Simulation summary

Calculations on Y2Sc2Te3Se2S2 (P-1) with r²SCANh yield a theoretical band gap of 0.87 eV.
Calculations on SrLaBiTe (P4/mmm) with r²SCANh yield a theoretical band gap of 0.48 eV.
Calculations on cubic perovskite potassium magnesium hydride with HSE06 yield a theoretical band gap of 3.61 eV.
Calculations on SnSi4Se6S4 (I-4) with HSE06 yield a theoretical band gap of 2.86 eV.